Calculations on tetragonal Cs₂HgNiCl₆ (space group I4/mmm, tetragonal) with r2SCAN+rVV10 yield an elastic shear modulus of 17 GPa and an E-modulus of 46 GPa.

With DFT-r2SCAN, we obtain for Y7Rh2Te2 (space group Imm2) a volume of 27 Å³/atom.

Calculations on the (311) surface of Dy2Rh6B (space group Fm-3m) with DFT-r2SCAN yield a surface energy of 2.3 J/m².

With DFT-r2SCAN, we obtain for interstitial C in orthorhombic hafnium diarsenide (space group Pnma, orthorhombic) an interstitial carbon binding energy of -3.57 eV, a relaxation volume of one C interstitial of 12.5 Å^3 and a change in the cell's net magnetic moment due to a single carbon interstitial of 0.00 μ_B.

Calculations on the (110) surface of Li2Ag4In3 (space group C2/m) with DFT-r2SCAN yield a work function of 4.0 eV.

With DFT-r2SCAN, we obtain for orthorhombic ZnGaON (space group Pmc2₁, orthorhombic) a B0 of 168 GPa.

With DFT-r2SCAN, we obtain for tetragonal Ba₄Mo₃O₁₀ (space group I4/mmm, tetragonal) a volume of 14 Å³/atom.

With DFT-r2SCAN, we obtain for MnRuSn4 (space group I422) a γ (most stable face and termination) of 0.61 J/m² and a WF of the most easily formed facet in its most stable termination of 4.48 eV.

Calculations on tetragonal Ti₄TaAl₃ (space group I4/mcm, tetragonal) with DFT-r2SCAN yield a volume of 17 Å³/atom.

Calculations on the monoclinic BaSr₃Hf₄O₁₂ (001) surface (space group Pm, monoclinic) with DFT-r2SCAN yield a surface energy of 1.5 J/m².

With r2SCAN+rVV10, we obtain for hexagonal Zr₅Sn₃ (space group P6₃/mcm, hexagonal) an elongation ratio of the Wulff shape of 1, a flatness of the equilibrium crystal shape of 1.08, a proportion of the equilibrium particle surface occupied by the dominant facet type of 30 %, an average surface energy of the equilibrium crystal shape of 1.837 J/m², a formation energy E_f of 5 nm NPs of -0.347 eV/atom and an ECS sphericity of 0.97.

With DFT-r2SCAN, we obtain for LuFeAl (space group Amm2) an elastic shear modulus of 66 GPa and an E-modulus of 161 GPa.

With r2SCAN+rVV10, we obtain for orthorhombic LiSc(CN₂)₂ (space group Pbcn, orthorhombic) a formation energy per atom of -0.9 eV/atom.

Calculations on the (311) surface of CoIrBe2 (space group Fm-3m) with DFT-r2SCAN yield a work function of 4.6 eV.

With DFT-r2SCAN, we obtain for trigonal Sr₅Ta₄O₁₅ (space group P3̄c1, trigonal) a B0 of 138 GPa.

With the study of adsorption in HSE06+D4 (starting from r2SCAN's structures), we obtain for the tetragonal CeNiRh₂B (111) surface (space group P4mm, tetragonal) a HSE06+D4 adsorption energy of oxygen of -1.52 eV, a HSE06+D4 adsorption energy of nitrogen of -1.76 eV and an E_ads(N) − E_ads(O) (HSE06+D4) of -0.24 eV.